First-principles data

[r²SCAN+rVV10] α-cristobalite SiO2(101) with 4.9 Si-H per nm², butanethiol adsorbed, 1.63 nm² cell: change in the cell's dipole moment on adsorption (positive if its positive end points outward) = 0.02 e Å, zero-point correction to the adsorption energy = 0.02 eV, harmonic entropy of adsorption (250 °C, 1 bar) = -162 J/(mol K)
[r²SCAN+rVV10] β-Si3N4(0001) with 6.0 OH and 6.0 NH per nm², tricarbonyl(trimethylenemethane)ruthenium adsorbed, 1.50 nm² cell (remark: the slab has a lower form): change in the cell's dipole moment on adsorption (positive if its positive end points outward) = 0.48 e Å, zero-point correction to the adsorption energy = 0.02 eV, harmonic entropy of adsorption (250 °C, 1 bar) = -179 J/(mol K)